Formula	Space group	System	Method	Remark	d_min(Ru–O) at peak stress (neighbor pairs of the unstrained lattice) [Å]	d_max(Ru–O) at peak stress over pairs that are neighbors at zero strain [Å]
ruthenium(IV) oxide	P42/mnm	rutile-type structure, in tension along [001], other stresses relaxed	r2SCAN meta-GGA	past the first instability in r2SCAN	1.86	2.22